Crystal, Method, Remark, Shortest adsorbate-surface Rh-Rh bond length [Å], Smallest bond length between C of the adsorbate and Rh of the surface [Å], Smallest bond length between H of the adsorbate and Rh of the surface [Å], d_max(Rh-C) within the adsorbate [Å], max. C-C bond length (adsorbate) [Å], Adsorbate C–H bond length [Å]
Rh(CH₂CHCH₂)₃/Rh(100), rev-vdW-DF2, a bond is so stretched that an adsorbate may be little more than its pieces, 2.58, 2.08, 1.87, 2.23, 1.47, 1.16